Ag6AlZn (#187) | r2SCAN | Ag 4d electron count per atom (filled states): 9.8 | silver 4d band centre (filled states only, Fermi level at zero): -5.19 eV | Zn 3d electron count per atom (filled states): 10 | zinc 3d band centre (filled states only, Fermi level at zero): -7.79 eV | Al 3p electron count per atom (filled states): 2.8 | aluminum 3p band centre (filled states only, Fermi level at zero): -3.37 eV
YZn4Ga2 (Cmmm) | r2SCAN | Y 4d electron count per atom (filled states): 2.3 | yttrium 4d band centre (filled states only, Fermi level at zero): -2.55 eV | Zn 3d electron count per atom (filled states): 10 | zinc 3d band centre (filled states only, Fermi level at zero): -7.93 eV | Ga 4s electron count per atom (filled states): 1.3 | gallium 4s band centre (filled states only, Fermi level at zero): -7.30 eV
Ag3O12Rh4Sr (#204) | r2SCAN | Ag 4d electron count per atom (filled states): 9.2 | silver 4d band centre (filled states only, Fermi level at zero): -4.63 eV | Rh 4d electron count per atom (filled states): 7.1 | rhodium 4d band centre (filled states only, Fermi level at zero): -3.21 eV | O 2p electron count per atom (filled states): 4.9 | oxygen 2p band centre (filled states only, Fermi level at zero): -4.26 eV
CoFe14Si (#65) | r2SCAN | Fe 3d electron count per atom (filled states): 6.8 | iron 3d band centre (filled states only, Fermi level at zero): -2.45 eV | Co 3d electron count per atom (filled states): 7.7 | cobalt 3d band centre (filled states only, Fermi level at zero): -2.87 eV | Si 3p electron count per atom (filled states): 3.3 | silicon 3p band centre (filled states only, Fermi level at zero): -4.68 eV
Mg2Rh (Cmcm) | r2SCAN | Rh 4d electron count per atom (filled states): 9.0 | rhodium 4d band centre (filled states only, Fermi level at zero): -1.96 eV
Sc3O2F5 (Pnma) | r2SCAN | Sc 3d electron count per atom (filled states): 1.1 | normalized first moment of the occupied Sc 3d projected density of states about the VBM: -2.90 eV | O 2p electron count per atom (filled states): 4.9 | normalized first moment of the occupied O 2p projected density of states about the VBM: -1.29 eV | F 2p electron count per atom (filled states): 5.6 | normalized first moment of the occupied F 2p projected density of states about the VBM: -3.39 eV
SrMg2Hf2O7 (I4/mmm) | r2SCAN | Hf 5d electron count per atom (filled states): 1.8 | normalized first moment of the occupied Hf 5d projected density of states about the VBM: -3.41 eV | O 2p electron count per atom (filled states): 5.2 | normalized first moment of the occupied O 2p projected density of states about the VBM: -2.38 eV
CeCoOs (#74) | r2SCAN | Os 5d electron count per atom (filled states): 6.9 | osmium 5d band centre (filled states only, Fermi level at zero): -2.88 eV
CuNiAsS2 (Cmc21) | r2SCAN | Cu 3d electron count per atom (filled states): 9.6 | copper 3d band centre (filled states only, Fermi level at zero): -2.55 eV | Ni 3d electron count per atom (filled states): 8.7 | nickel 3d band centre (filled states only, Fermi level at zero): -2.89 eV | As 4s electron count per atom (filled states): 1.8 | arsenic 4s band centre (filled states only, Fermi level at zero): -11.39 eV
Au11BaGe (#12) | r2SCAN | Ge 4p electron count per atom (filled states): 3.1 | germanium 4p band centre (filled states only, Fermi level at zero): -4.22 eV
KBa2Ga2F11 (I4/mmm) | r2SCAN | K 3p electron count per atom (filled states): 6.0 | normalized first moment of the occupied K 3p projected density of states about the VBM: -9.27 eV | Ba 5p electron count per atom (filled states): 5.9 | normalized first moment of the occupied Ba 5p projected density of states about the VBM: -8.17 eV | Ga 4s electron count per atom (filled states): 0.4 | normalized first moment of the occupied Ga 4s projected density of states about the VBM: -4.55 eV
Ag3Ga (Imm2) | r2SCAN | Ag 4d electron count per atom (filled states): 9.8 | silver 4d band centre (filled states only, Fermi level at zero): -5.08 eV | Ga 4s electron count per atom (filled states): 1.4 | gallium 4s band centre (filled states only, Fermi level at zero): -6.48 eV | Ga 4p electron count per atom (filled states): 2.6 | gallium 4p band centre (filled states only, Fermi level at zero): -3.50 eV
AgHfKTe3 (#11) | r²SCAN+rVV10 | K 3p electron count per atom (filled states): 6.0 | normalized first moment of the occupied K 3p projected density of states about the VBM: -14.53 eV | Ag 4d electron count per atom (filled states): 9.9 | normalized first moment of the occupied Ag 4d projected density of states about the VBM: -4.73 eV | Hf 5d electron count per atom (filled states): 2.8 | Te 5s electron count per atom (filled states): 1.8
MoNb6Ta5 (#65) | r2SCAN | Ta 5d electron count per atom (filled states): 3.9 | tantalum 5d band centre (filled states only, Fermi level at zero): -1.68 eV | Nb 4d electron count per atom (filled states): 4.3 | niobium 4d band centre (filled states only, Fermi level at zero): -1.77 eV | Mo 4d electron count per atom (filled states): 5.3 | molybdenum 4d band centre (filled states only, Fermi level at zero): -1.87 eV
PPbRbS4 (#19) | r²SCAN+rVV10 | Rb 4p electron count per atom (filled states): 6.0 | normalized first moment of the occupied Rb 4p projected density of states about the VBM: -10.10 eV | Pb 6s electron count per atom (filled states): 2.0 | normalized first moment of the occupied Pb 6s projected density of states about the VBM: -6.43 eV | Pb 6p electron count per atom (filled states): 1.4 | P 3p electron count per atom (filled states): 2.8
GaNi12Sb3 (#123) | r2SCAN | Sb 5s electron count per atom (filled states): 1.6 | antimony 5s band centre (filled states only, Fermi level at zero): -11.13 eV | Sb 5p electron count per atom (filled states): 3.5 | antimony 5p band centre (filled states only, Fermi level at zero): -5.58 eV
GeNi4P2Sr (#123) | r2SCAN | Ni 3d electron count per atom (filled states): 8.9 | nickel 3d band centre (filled states only, Fermi level at zero): -2.36 eV | Ge 4s electron count per atom (filled states): 1.5 | germanium 4s band centre (filled states only, Fermi level at zero): -9.77 eV | Ge 4p electron count per atom (filled states): 3.1 | germanium 4p band centre (filled states only, Fermi level at zero): -4.30 eV
C18H16N2O (#2) | r²SCAN+rVV10 | C 2p electron count per atom (filled states): 2.8 | normalized first moment of the occupied C 2p projected density of states about the VBM: -4.79 eV | H 1s electron count per atom (filled states): 0.7 | normalized first moment of the occupied H 1s projected density of states about the VBM: -5.37 eV | O 2p electron count per atom (filled states): 4.6 | normalized first moment of the occupied O 2p projected density of states about the VBM: -3.04 eV
Sr2BiPtO6 (C2/m) | r2SCAN | Bi 6s electron count per atom (filled states): 1.1 | normalized first moment of the occupied Bi 6s projected density of states about the VBM: -9.22 eV | Bi 6p electron count per atom (filled states): 1.1 | normalized first moment of the occupied Bi 6p projected density of states about the VBM: -4.43 eV | Pt 5d electron count per atom (filled states): 7.9 | normalized first moment of the occupied Pt 5d projected density of states about the VBM: -2.97 eV
C12H14N2O4S (#7) | r²SCAN+rVV10 | C 2p electron count per atom (filled states): 2.6 | normalized first moment of the occupied C 2p projected density of states about the VBM: -5.22 eV | H 1s electron count per atom (filled states): 0.6 | normalized first moment of the occupied H 1s projected density of states about the VBM: -5.84 eV | O 2p electron count per atom (filled states): 4.5 | normalized first moment of the occupied O 2p projected density of states about the VBM: -4.18 eV
Cl8KRb3Tl4 (#166) | r²SCAN+rVV10 | Rb 4p electron count per atom (filled states): 6.0 | normalized first moment of the occupied Rb 4p projected density of states about the VBM: -9.04 eV | K 3p electron count per atom (filled states): 6.0 | normalized first moment of the occupied K 3p projected density of states about the VBM: -11.90 eV | Tl 6s electron count per atom (filled states): 1.9 | normalized first moment of the occupied Tl 6s projected density of states about the VBM: -2.92 eV
FeMnZn2 (#65) | r2SCAN | Mn 3d electron count per atom (filled states): 5.9 | manganese 3d band centre (filled states only, Fermi level at zero): -2.53 eV | Fe 3d electron count per atom (filled states): 6.9 | iron 3d band centre (filled states only, Fermi level at zero): -2.43 eV | Zn 3d electron count per atom (filled states): 10 | zinc 3d band centre (filled states only, Fermi level at zero): -7.52 eV
Ga2Nd4O9 (#14) | r2SCAN | Nd 5d electron count per atom (filled states): 1.2 | normalized first moment of the occupied Nd 5d projected density of states about the VBM: -1.89 eV | Ga 4s electron count per atom (filled states): 0.5 | normalized first moment of the occupied Ga 4s projected density of states about the VBM: -5.27 eV | Ga 4p electron count per atom (filled states): 0.8 | normalized first moment of the occupied Ga 4p projected density of states about the VBM: -2.72 eV
AuHfPdPt (#119) | r2SCAN | Hf 5d electron count per atom (filled states): 2.9 | hafnium 5d band centre (filled states only, Fermi level at zero): -3.42 eV | Pd 4d electron count per atom (filled states): 9.3 | palladium 4d band centre (filled states only, Fermi level at zero): -3.37 eV | Pt 5d electron count per atom (filled states): 9.0 | platinum 5d band centre (filled states only, Fermi level at zero): -3.50 eV